Simulation summary

* Zn6SeS2Te3 (P31m, No. 157): PET-OMat-S (machine-learned potential) modulus of rigidity (Hill average) 22.51 GPa, Hill-averaged Young's modulus 58.93 GPa, C11 83.58 GPa, C12 40.08 GPa, C13 28.38 GPa, C33 102.7 GPa
* In3Ga5P8 (P3m1): PET-MAD-S 1.6 (machine-learned potential) modulus of rigidity (Hill average) 41.02 GPa, Hill-averaged Young's modulus 103.7 GPa, C11 130.3 GPa, C12 50.07 GPa, C13 33.17 GPa, C33 165.7 GPa
* lithium germanide (Li3Ge) (Fm-3m, No. 225): PET-OMAD-S (machine-learned potential) modulus of rigidity (Hill average) 21.65 GPa, Hill-averaged Young's modulus 53.44 GPa, C11 44.60 GPa, C12 27.96 GPa, C44 40.17 GPa, polycrystalline Poisson's ratio ν (Hill average) 0.234
* PbSi4C5 (I-4): PET-OMat-S (machine-learned potential) modulus of rigidity (Hill average) 143.6 GPa, Hill-averaged Young's modulus 339.8 GPa, C11 338.9 GPa, C12 84.98 GPa, C13 111.3 GPa, C33 314.2 GPa
* magnesium silver selenide (Mg3Ag2Se4) (P-43m, No. 215): PET-OMat-S (machine-learned potential) modulus of rigidity (Hill average) 11.66 GPa, Hill-averaged Young's modulus 32.32 GPa, C11 58.68 GPa, C12 41.49 GPa, C44 14.30 GPa, polycrystalline Poisson's ratio ν (Hill average) 0.386
* Na-Pt compound Na2Pt (P63/mmc, No. 194): DFT (PBEsol) modulus of rigidity (Hill average) 10.57 GPa, Hill-averaged Young's modulus 28.71 GPa, C11 60.47 GPa, C12 38.99 GPa, C13 12.65 GPa, C33 57.78 GPa
* zinc cadmium tin oxide (ZnCdSn2O6) (R3, No. 146): MACE-MPA-0 (machine-learned potential) modulus of rigidity (Hill average) 35.56 GPa, Hill-averaged Young's modulus 97.70 GPa, C11 248.1 GPa, C12 124.5 GPa, C13 74.89 GPa, C33 162.1 GPa
* 6H-SiC (P63mc), started as P63mc: GFN1-xTB (tight binding) modulus of rigidity (Hill average) 135.7 GPa, Hill-averaged Young's modulus 333.2 GPa, C11 399.1 GPa, C12 125.5 GPa, C13 84.57 GPa [expt.: shear modulus = 183 GPa (α (mainly 6H), ceramic, pressureless sintered with B, residual graphite, density 3.163 g/cm3, ultrasonic wave speeds), Young's modulus = 450 GPa (α (6H)), C11 = 500 GPa (6H, single crystal, 298 K, mixed polytype specimen, predominantly 6H), C12 = 92 GPa (6H, 300 K, ultrasonic resonance), C13 = 52 GPa (6H)]
* titanium niobium aluminum carbide (Ti3NbAl2C2) (P-6m2, No. 187): SevenNet-l3i5 (machine-learned potential) modulus of rigidity (Hill average) 70.36 GPa, Hill-averaged Young's modulus 181.6 GPa, Γ-point frequency of the computational cell's topmost phonon branch 550.1 cm⁻¹, energy per atom referenced to the P3m1 atomic arrangement 0.292 meV atom⁻¹
* Fe-Pt-Ni compound FePtNi6 (Pmm2, No. 25): EAM (force field) modulus of rigidity (Hill average) 65.05 GPa, Hill-averaged Young's modulus 174.1 GPa
* Ga2PAs (P3m1), on the lattice of In2PAs: DFT (PBEsol) (remark: doubtful) modulus of rigidity (Hill average) 31.54 GPa, Hill-averaged Young's modulus 62.82 GPa, C11 64.20 GPa, C12 2.03 GPa, C13 -4.60 GPa, C33 72.80 GPa
* In3Al3PAs5 (P3m1, No. 156): PET-OMat-S+D3(BJ) (machine-learned potential) modulus of rigidity (Hill average) 30.72 GPa, Hill-averaged Young's modulus 79.36 GPa, C11 109.2 GPa, C12 42.44 GPa, C13 36.58 GPa, C33 122.6 GPa